Task: estimate the HSE result for P on Dy's site in Dy2O3 (Ia-3) (on the 8a site with 6 O neighbours at a mean 2.28 Å) (remark: a further charge may be stable).
Answer: most positive stable charge state 2 e and lowest thermodynamically stable charge state 0.00 e

Q: What does ωB97X-D3(BJ) give for gaseous W(CO)2(NH3)⁺ (quartet, cation of: amminedicarbonyltungsten)?
A: The W partial atomic charge (Hirshfeld) is 0.52 e, the Hirshfeld q<sub>min</sub>(CO ligand) is 0.04 e, the max. signed Hirshfeld charge on one CO ligand is 0.06 e, the net charge on the ammine ligand from Hirshfeld population analysis is 0.38 e, the unpaired spin population on tungsten from Hirshfeld analysis is 2.57 and the lowest Hirshfeld spin population among the carbonyl ligands is 0.19.